We ran DFT (PBEsol) on a 2D form of WSSe (uniaxial Δa/a0 = +0.75%, with a the shortest lattice vector) (remark: doubtful) and found that its ionization energy is 5.1 eV. We ran r2SCAN meta-GGA on a 2D form of BiSb3Se3Te3 and found that its ionization energy is 5.3 eV. When a 2D form of ZrSSe (in the unit cell of SnSSe) is calculated with MS2 (remark: doubtful), the ionization energy is 6.2 eV. When a 2D form of GeSe (biaxially strained in plane by +1.5%) is calculated with DFT (PBEsol), the ionization energy is 4.6 eV. We ran DFT (PBE) on a 2D form of SnCl2 and found that its ionization energy is 6.8 eV. We ran PBE0@PBE on a 2D form of ordered InSe0.5S0.5 and found that its ionization energy is 7.0 eV. When a 2D form of GeS (in the unit cell of GeSe) is calculated with r2SCAN meta-GGA, the ionization energy is 5.5 eV. We ran DFT (PBE) on a 2D form of CoBr2 (biaxially strained in plane by +1.5%) and found that its ionization energy is 5.6 eV. When a 2D form of ordered BiAsSe0.5S1.5Te is calculated with TPSS (remark: doubtful), the ionization energy is 5.8 eV. When a 2D form of ordered PbS0.5Se0.5 (biaxially strained in plane by +1%) is calculated with r2SCAN meta-GGA (remark: doubtful), the ionization energy is 4.5 eV. When a 2D form of GeBiSbSe4 is calculated with DFT (PBEsol), the ionization energy is 5.6 eV. When a 2D form of PtS2 is calculated with HSE06@PBE, the ionization energy is 7.0 eV. When a 2D form of PbBr2 (biaxially strained in plane by +4.8%) is calculated with DFT (PBEsol), the ionization energy is 6.9 eV. We ran HSEsol on a 2D form of SnPtS4 and found that its ionization energy is 6.8 eV. When a 2D form of Bi3GaSe3Te3 (in the unit cell of Bi3SbSe3Te3) is calculated with DFT (PBE), the ionization energy is 5.5 eV. We ran rSCAN on a 2D form of ordered Sb2Se1.5Te1.5 and found that its ionization energy is 5.3 eV.